DFT results

When an N-vacancy defect near the interface of pseudomorphically strained Al₀.₅Ga₀.₅N on GaN(0001) (4.2 Å inside GaN from its Ga-polar (0001) interface with Al₀.₅Ga₀.₅N (interface 1), bonded to 4 Ga) is calculated with HSE06 (remark: one site in one model; a metastable level; this method missed its lab check), the +2/+1 CTL relative to the Al₀.₅Ga₀.₅N VBM is 0.86 eV and the CTL (+2/+1) depth below the Al₀.₅Ga₀.₅N CBM is 3.29 eV.